Simulation summary

* CrCo2Ni2 [C2/m]: r2SCAN+rVV10 (remark: doubtful: it includes the strain energy of another functional's geometry) enthalpy of mixing ΔH_mix from the I4/m end members CrCo4 and CrNi4 50.59 meV atom⁻¹